First-principles data

r2SCAN+D3(BJ)-ATM gives DyLaRu6B3C [P-6m2] a total magnetic moment per atom of 0.41 μB per atom.

r2SCAN+rVV10 gives Bi substituting for Se (site 1 of 2) in Pt2SSe2Te [Pm] (25% Bi) an electronic DOS in a window of about ±0.4 eV centered on the Fermi energy of 0.224 states/eV per atom.

PBEsol gives InGaAl2N4 [Pm] a static dielectric constant ε0 of 10.2.

PW91 gives the (110) surface of NiCuAl2 [P4/mmm] (4.1 Å film) a theoretical energy band gap of 0.00 eV.

LDA gives an isolated sheet of MnBi2Te4 [R-3m] (2 layers) an IP of 4.73 eV.

PBE predicts that Ba2Sr2Mg2P3Cl3 [Cm] (remark: doubtful: the gap is so narrow that the bands may be crossed or inverted) has a theoretical energy band gap of 0.08 eV.

AM05 predicts that LaPd2Sb2(100) surface [P4/nmm] (7.0 Å film) (remark: doubtful: it includes the strain energy of another functional's geometry) has a γ_surf of 0.95 J/m².

PET-OMat-S (machine-learned potential) predicts that FeCoNi(100) surface [Imm2] (3.7 Å film) has a γ_surf of 2.37 J/m².

PBEsol gives a neutral Li interstitial in CaSnO3 [R-3] (30-atom cell) a maximum displacement of a host atom from its unrelaxed position of 0.167 Å.

PBEsol predicts that CsCd4P3(11-20) surface [R-3m] (10.9 Å film) has an IP of 4.01 eV.

EAM (force field) predicts that PdAu(001) surface [P2/m] (18.4 Å film) has a γ_surf of 1.18 J/m².

PBE gives TaW3 [Fm-3m] an electronic DOS in a window of about ±0.2 eV centered on the Fermi energy of 0.389 states/eV per atom and an avg. Fermi velocity vF of 7.671 10⁵ m/s.